Calculated properties

According to GGA-PBEsol, barium lead titanium oxide (BaPbTi$_2$O$_6$) in Amm2 (+1.6% uniaxial strain along [010]) has an energy relative to the unstrained cell of 1.978 meV/atom and a uniaxial stress, positive in tension of 3.301 GPa.
According to PET-OMat-S (machine-learned potential), Zn4TeSSe2 in Cm (+2.4% uniaxial strain along [010]) has an energy relative to the unstrained cell of 2.931 meV/atom and a uniaxial stress, positive in tension of 1.620 GPa.
At the PET-MAD-S 1.6 (machine-learned potential) level, Au$_2$InBi intermetallic in P4/mmm (-2.25% uniaxial strain along [100]) shows an energy relative to the unstrained cell of 0.756 meV/atom and a uniaxial stress, positive in tension of -0.315 GPa.
At the rVV10 level, C$_9$H$_5$N in P-1 (+3% biaxial strain in the (010) plane) shows an energy relative to the unstrained cell of 2.543 meV/atom and a mean in-plane stress, positive in tension of 1.162 GPa.
At the MACE-MPA-0 (machine-learned potential) level, lead magnesium sulfide (Pb$_3$MgS$_4$) in P4/mmm (+2% biaxial strain in the (001) plane) shows an energy relative to the unstrained cell of 6.914 meV/atom and a mean in-plane stress, positive in tension of 2.076 GPa.
According to HSE, hexagonal ditantalum nitride in P-31m (-2.4% uniaxial strain along [1-100]) (remark: doubtful) has an energy relative to the unstrained cell of 9.447 meV/atom.
At the MACE-MPA-0 (machine-learned potential) level, MnFe$_2$Ni intermetallic in P4/mmm (+1.6% biaxial strain in the (001) plane) shows an energy relative to the unstrained cell of 4.721 meV/atom and a mean in-plane stress, positive in tension of 4.073 GPa.
According to PET-OMat-S (machine-learned potential), CoPt3Ni4 in Imm2 (-1% biaxial strain in the (100) plane) has an energy relative to the unstrained cell of 2.059 meV/atom and a mean in-plane stress, positive in tension of -2.658 GPa.
According to PET-OMAD-S (machine-learned potential), gold (+1.5% biaxial strain in the (111) plane) has an energy relative to the unstrained cell of 2.397 meV/atom and a mean in-plane stress, positive in tension of 1.461 GPa.
At the r²SCAN level, CaTiIrAl intermetallic in P4/nmm (-0.5% biaxial strain in the (110) plane) shows an energy relative to the unstrained cell of 0.637 meV/atom and a mean in-plane stress, positive in tension of -0.998 GPa.
According to MACE-MPA-0 (machine-learned potential), hexagonal Mg$_2$Ni (+0.75% shear strain between [11-20] and [1-100]) has an energy relative to the unstrained cell of 0.095 meV/atom and a shear stress of 0.234 GPa.
At the SevenNet-0 (machine-learned potential) level, Co$_6$Fe$_3$Al$_2$In intermetallic in Immm (-2.25% uniaxial strain along [100]) shows an energy relative to the unstrained cell of 3.002 meV/atom and a uniaxial stress, positive in tension of -3.508 GPa.
At the PET-OMat-S (machine-learned potential) level, FeIr$_3$ intermetallic in Pm-3m (+2.25% uniaxial strain along [110], other dimensions held) shows an energy relative to the unstrained cell of 9.722 meV/atom and a uniaxial stress, positive in tension of 9.815 GPa.
At the SevenNet-0 (machine-learned potential) level, Al$_4$GeRu$_6$Si in C2/m (-0.5% uniaxial strain along [100]) shows an energy relative to the unstrained cell of 0.160 meV/atom and a uniaxial stress, positive in tension of -0.736 GPa.
According to MACE-MPA-0 (machine-learned potential), Co5Ir in P4/mmm (-1.5% biaxial strain in the (001) plane) has an energy relative to the unstrained cell of 4.885 meV/atom and a mean in-plane stress, positive in tension of -4.722 GPa.
According to r²SCAN, Ge3SnSe2Te2 in P4mm (-1.6% uniaxial strain along [110]) has an energy relative to the unstrained cell of 3.435 meV/atom and a uniaxial stress, positive in tension of -2.471 GPa.
According to GGA-PBEsol, Sr4Ni3PdIn4 in Pm (-2% biaxial strain in the (010) plane) (remark: doubtful) has an energy relative to the unstrained cell of 4.923 meV/atom.
At the PET-MAD-S 1.6 (machine-learned potential) level, Pt$_4$Cu$_3$ intermetallic in R3 (-1.5% uniaxial strain along [1-100]) shows an energy relative to the unstrained cell of 1.546 meV/atom and a uniaxial stress, positive in tension of -2.385 GPa.
According to r²SCAN, BrCs$_2$F$_3$Pd in Amm2 (-1.5% biaxial strain in the (001) plane) has an energy relative to the unstrained cell of 1.592 meV/atom and a mean in-plane stress, positive in tension of -0.566 GPa.
According to PET-MAD-S 1.6 (machine-learned potential), Sr$_5$Ag intermetallic in P4/mmm (+2% biaxial strain in the (100) plane) has an energy relative to the unstrained cell of 4.583 meV/atom and a mean in-plane stress, positive in tension of 0.764 GPa.
At the GFN1-xTB (tight binding) level, C$_2$N$_5$Ti$_6$Zr in Cm (-1% uniaxial strain along [010]) shows an energy relative to the unstrained cell of 0.810 meV/atom and a uniaxial stress, positive in tension of -3.452 GPa.
According to PET-OMat-S (machine-learned potential), Y4LuP5 in I4/m (+1% biaxial strain in the (001) plane) has an energy relative to the unstrained cell of 2.923 meV/atom and a mean in-plane stress, positive in tension of 2.028 GPa.
According to r²SCAN, S$_3$Se$_2$TeZn$_6$ in R3m (+3% shear strain between [0001] and [1-100]) has an energy relative to the unstrained cell of 1.646 meV/atom and a shear stress of 0.787 GPa.
According to PET-OMat-S (machine-learned potential), As$_4$In$_5$P in Imm2 (+1.5% biaxial strain in the (100) plane) has an energy relative to the unstrained cell of 4.177 meV/atom and a mean in-plane stress, positive in tension of 1.503 GPa.
At the PET-OMat-S (machine-learned potential) level, pyrochlore-type scandium disilicate (+4.5% shear strain between [001] and [110]) shows an energy relative to the unstrained cell of 7.417 meV/atom and a shear stress of 5.628 GPa.
According to PET-OMat-S (machine-learned potential), In4BAs3Sb2 in R3m (+1.5% biaxial strain in the (11-20) plane, other dimensions held) has an energy relative to the unstrained cell of 4.718 meV/atom and a mean in-plane stress, positive in tension of 1.699 GPa.
According to PET-OMAD-S (machine-learned potential), AlIn$_3$P$_2$Sb$_2$ in Amm2 (-1% uniaxial strain along [100]) has an energy relative to the unstrained cell of 0.620 meV/atom and a uniaxial stress, positive in tension of -0.704 GPa.
At the PET-OMat-S (machine-learned potential) level, Ge7C in Pmm2 (+1% biaxial strain in the (010) plane) shows an energy relative to the unstrained cell of 2.028 meV/atom and a mean in-plane stress, positive in tension of 1.560 GPa.
According to GGA-PBEsol, rock-salt SnTe in Fm-3m (-2.4% uniaxial strain along [001], other dimensions held) has an energy relative to the unstrained cell of 8.252 meV/atom and a uniaxial stress, positive in tension of -3.716 GPa.
At the SevenNet-l3i5 (machine-learned potential) level, scandium silver sulfide (Sc$_5$AgS$_8$) in F-43m (+0.5% biaxial strain in the (111) plane) shows an energy relative to the unstrained cell of 0.359 meV/atom and a mean in-plane stress, positive in tension of 0.514 GPa.
At the PET-OMAD-S (machine-learned potential) level, brookite TiO2 in Pbca (+2.25% shear strain between [001] and [010]) shows an energy relative to the unstrained cell of 1.294 meV/atom and a shear stress of 1.771 GPa.
According to r²SCAN, Sb$_4$Te$_3$ in R-3m (-4.5% uniaxial strain along [11-20]) has an energy relative to the unstrained cell of 11.00 meV/atom and a uniaxial stress, positive in tension of -2.418 GPa.